First-principles data

Within MACE-MPA-0 (machine-learned potential), MnAl₆Pb₂ (P6̄2m) (remark: doubtful: it relaxed to a cell whose proportions differ from the given one's by over 8%) is found to have an energy of formation of 0.1 eV per atom.

Within rVV10, Zr2Ru3Ni (R-3m) is found to have a density of states within about 0.2 eV of the Fermi level of 1.181 states/eV per atom.